{"formula": "wurtzite ZnO", "sg": "P6_3mc", "case": "nearest-neighbor Sn_Zn–Si_Zn pair, charge +2, atom: Si with 4 O at 1.62 to 1.67 Å, part of the defect", "xc": "PBEsol ΔSCF on r2SCAN geometries", "remark": "such values missed their lab check; the frozen core may make Si's shifts 10 to 20% too large", "Si 2p BE shift referenced to the silicon-on-zinc defect with charge +2 [eV]": -0.21}
{"formula": "amorphous InZnO_x (In/Zn = 1/1)", "case": "O atom (bonded to 3 In and 1 Zn; 3.27 Å from the defect) at interstitial H (charge -1; as H on metal; nearest metals Zn at 1.7 Å, In at 1.8 Å, Zn at 2.7 Å, Zn at 2.8 Å and Zn at 2.8 Å)", "xc": "LAK on r2SCAN geometries", "remark": "such values missed their lab check; a learned potential made the glass; usually not the lowest form at this charge", "C_Q(¹⁷O) [MHz]": -2.49}
{"formula": "an isolated pair of neutral As and Te atoms", "case": "lowest electronic state found, relative to the separate atoms", "xc": "scalar-relativistic LDA", "remark": "not checked against measurements", "interaction potential at an internuclear distance of 0.8 Å [eV]": 505.0, "interaction potential at an internuclear distance of 0.9 Å [eV]": 307.9, "interaction potential at an internuclear distance of 1 Å [eV]": 192.0, "interaction potential at an internuclear distance of 1.1 Å [eV]": 122.9, "interaction potential at an internuclear distance of 1.2 Å [eV]": 80.03, "interaction potential at an internuclear distance of 1.3 Å [eV]": 52.22}
{"formula": "the reaction MoI4* + Si* → MoI3* + SiI* on Si-terminated tetragonal MoSi2(112)", "xc": "rev-vdW-DF2", "remark": "this method puts whole depositions too far uphill; the surface itself rearranges", "reaction energy with each species adsorbed separately [eV]": -1.37}
{"formula": "ordered Hf0.5Zr0.5O2", "sg": "Pc", "case": "O_i, polar orthorhombic phase, Hf and Zr in alternate (001) planes, charge 0, at a 3-fold site of O, C1 symmetry, local vibrational mode: the only one, mainly a stretch of O-O", "xc": "RPBE at r2SCAN's lattice", "remark": "its lab check passed, but had no case like this; the structure may be metastable in r2SCAN", "ν_harm [1/cm]": 908}
{"formula": "gas-phase dissociative ionization e⁻ + WO2(OiPr)2 → WO2(OiPr) + OiPr⁺ (rearranged) + 2 e⁻", "xc": "B2GP-PLYP-D3(BJ)//ωB97X-D3(BJ)", "remark": "not checked against measurements", "thermochemical threshold E_th(0 K) [eV]": 10.54}
{"formula": "SiGe (space group F-43m) doped with 3.7×10²⁰ cm⁻³ Sb occupying 1.56% of the Ge sublattice", "case": "atomically ordered alloy, neutral dopants on a regular lattice, r2SCAN cell of the dopant-free crystal, SOC off", "xc": "r2SCAN", "remark": "not checked against measurements", "Fermi velocity relative to that of the undoped band, corrected for supercell zone folding": 1, "Bloch character of the unfolded band at the Fermi energy [%]": 97, "Sb character of the band at the Fermi surface [%]": 3.2, "pre-doping band weight on the replaced atom at E_F [%]": 0.8}
{"formula": "a single Ag adatom at a B step (with a triangular microfacet) of Co(0001)", "xc": "transition-state theory on r2SCAN+rVV10 with RPBE's prefactor", "remark": "this method missed its lab check on barriers", "hopping rate per path along the step edge, at its foot, at 25 °C [s⁻¹]": 2.4e+08, "hopping rate per path along the step edge, at its foot, at 100 °C [s⁻¹]": 1.4e+09, "hopping rate per path along the step edge, at its foot, at 250 °C [s⁻¹]": 9.8e+09, "hopping rate per path along the step edge, at its foot, at 400 °C [s⁻¹]": 2.9e+10}
{"formula": "gas-phase DEA channel Sn(allyl) + e⁻ → allyl⁻ + Sn", "xc": "PBE0-D3(BJ)//ωB97X-D3(BJ)", "remark": "not checked against measurements; an atom's spin-orbit lowering may be too small", "thermochemical threshold E_th(0 K) [eV]": 1.65}
{"formula": "W", "sg": "Im-3m", "case": "C_i, most favorable site, C 6-fold coordinated to W, μ_C referenced to CH4 consumed and H2 formed", "xc": "r2SCAN+rVV10 on rescaled r2SCAN geometries", "remark": "the same calculation in r2SCAN missed its lab check on heats of solution", "heat of solution without zero-point correction [eV]": 3.28, "ZPE-corrected solution energy (ZPE from r2SCAN) [eV]": 2.74}
{"formula": "polar Pca2₁ phase of ZrO2 with 6.25 cat.% Ge", "case": "ε = +2% (biaxial), (001) film, Zr30Ge2O64 SQS supercell, uniform P reversal, oxygen moving across the cation planes via a Pbcm structure", "xc": "PBEsol", "remark": "the same calculation in r2SCAN+rVV10 missed its lab check; real films switch at far lower fields", "intrinsic switching field from the maximum slope of the energy path, forward [MV/cm]": 18.5, "backward intrinsic coercive field (maximum-slope estimate from the switching path) [MV/cm]": 18.7}
{"formula": "gaseous MoF⁺", "case": "quintet, cation of: molybdenum monofluoride", "xc": "ωB97X-D3(BJ)", "d(Mo–F) [angstrom]": 1.833}
{"formula": "Ru solute at the fcc Rh Σ5 (001) twist grain boundary", "case": "substituted for the most compressed Rh atom, one solute atom per 0.72 nm² of grain boundary", "xc": "r2SCAN", "remark": "this method missed its lab check", "E_seg vs. substitutional solute in bulk Rh (E_seg < 0: segregation favored) [eV]": 0.00}
{"formula": "gas-phase dissociative ionization e⁻ + SbHMe2 → SbHMe⁺ + CH3 + 2 e⁻", "xc": "CCSD(T)//ωB97X-D3(BJ)", "remark": "not checked against measurements", "thermochemical threshold E_th(0 K) [eV]": 10.41}
{"formula": "amorphous form of InGaZnO4", "case": "O atom (bonded to 2 In and 1 Zn; 3.83 Å from the defect) at interstitial H (charge -1; as a hydroxyl; nearest metals Zn at 2.6 Å, Zn at 2.7 Å, In at 2.7 Å, Ga at 3.1 Å and Ga at 3.3 Å)", "xc": "HSE06 on r2SCAN geometries", "remark": "such values missed their lab check; a learned potential made the glass; metals trap two of the electrons, and in HSE06 such forms are almost never as stable as charge +1; includes a lasting rearrangement of the glass", "C_Q(¹⁷O) [MHz]": 5.96}
{"formula": "OH-terminated α-cristobalite SiO2(101) with 4.9 single Si-OH groups per nm²", "case": "band of the O-H stretch of weakly hydrogen-bonded OH bonded to Si (one mode per cell) at the reacting site after the step Mo(CO)6 → Mo(CO)5* + CO, 1.6 nm² supercell", "xc": "PBEsol", "remark": "not checked against measurements; the product may have lower forms", "absolute IR intensity A per cell (E-field perpendicular to the surface) [km/mol]": 42}